Ba2SnS4 (space group P21/m) was studied in r2SCAN+rVV10, where its electron mass (along b) equals 0.43 m_e, its electron mass (at 18° from c) equals 0.63 m_e and its electron mass (at 18° from the normal to the bc plane) equals 0.97 m_e.
Within DFT-r2SCAN, Sr2GaAl7 (space group P-4m2) is found to have a mean Bader basin volume (Sr) of 19.8 Å³, a mean Bader basin volume (Ga) of 26.7 Å³ and a mean Bader basin volume (Al) of 22.1 Å³.
Within DFT-HSE06, monoclinic Ag2 Al1 Cu1 F6 (space group C2/m) is found to have a calculated band gap of 3.03 eV.
orthorhombic Ca5 Mg1 Zn6 (space group Immm) was studied in DFT-r2SCAN, where its resistivity times mean free path along worst axis equals 16.7 ×10⁻¹⁶ Ω m².
Within r2SCAN+U, tetragonal Cr1 Hf1 O6 Ti1 (space group P42nm) is found to have an other spins edge below the valence band top of 0.20 eV and an other spins edge above the conduction band bottom of 1.71 eV.
Within r2SCAN+rVV10, rhombohedral Na4 Se8 U1 Y3 (space group R-3m) is found to have a largest spin moment within a sphere of 2.66 μB.
Within DFT-r2SCAN, tetragonal Cr1 Cs2 H5 (space group P4/mmm) is found to have a mean Bader charge (Cs) of 0.80 e, a mean Bader charge (Cr) of 1.29 e and a mean Bader charge (H) of -0.58 e.
orthorhombic Bi1 In2 Se4 (space group Imma) was studied in r2SCAN+rVV10, where its electrons per atom (filled shells, Bi 6s) equals 2.0, its band centre from the Fermi level (filled shells, Bi 6s) equals -11.37 eV, its electrons per atom (filled shells, Bi 6p) equals 2.3, its electrons per atom (filled shells, In 5s) equals 1.2, its band centre from the Fermi level (filled shells, In 5s) equals -6.17 eV and its electrons per atom (filled shells, In 5p) equals 1.5.